DFT results

MACE-MPA-0 (machine-learned potential) run on Cd1 Pb2 Te3 (P-3m1, trigonal) finished: shear modulus (VRH average) = 15.50 GPa, Hill Young's modulus E_H = 41.32 GPa, C11 = 58.49 GPa, C12 = 33.39 GPa, C13 = 30.61 GPa, C33 = 64.14 GPa
DFT-r2SCAN run on Ag1 Ce1 Cu1 Ge2 (I-4m2, tetragonal) finished: largest on-site spin moment = 0.899 Bohr magnetons